| formula | case | functional | remark | desorption energy of the volatile etch product [eV] |
|---|---|---|---|---|
| fluorinated monoclinic HfO2(-111), with 18.3 F per nm² | reaction Hf(acac)2* + 2 F* → Hf vacancy + HfF2(acac)2(g) at a top Hf atom (originally bonded to already come out onto the surface, 6.3 Å from its site, and has 6 F), in a rebuilt form of the surface, 1.31 nm² cell | rev-vdW-DF2//r2SCAN+rVV10 | not checked against measurements; the surface has many rebuilt forms, and lower ones may exist; the surface is metastable, as it has a lower form | 3.24 |
| HfF4(100) | reaction Hf(SCH3)2* + 2 F* → Hf vacancy + HfF2(SCH3)2(g) at a top Hf atom (originally bonded to 6 F), 1.52 nm² cell | ωB97M-V//r2SCAN+rVV10 | not checked against measurements; a state may be metastable | 4.12 |